Simulation summary

With HSE06 hybrid DFT, we obtain for ruthenium aluminum boride (RuAl2B2) (space group P4/mbm, #127) a computed electronic band gap of 0.00 eV.
Measurements on In2O3 (R-3c) find an optical gap of 3.7 eV (corundum (α)). With QSGW, we obtain for corundum-type indium(III) oxide (space group R-3c, #167) a computed electronic band gap of 3.62 eV.
With DFT (PBEsol), we obtain for TaNb3Co8Al4 intermetallic (space group Pm-3m, #221) a computed electronic band gap of 0.00 eV.
Calculations on ZrTi3Si3Ge (space group Pm, #6) with LAK yield a computed electronic band gap of 0.00 eV.